First-principles data

- Ti2Ni2Pd [C2/m]: AM05 (remark: doubtful: it includes the strain energy of another functional's geometry) energy of mixing from Ti2Ni3 and Ti2Pd3 in the C2/m structure 23.33 meV/atom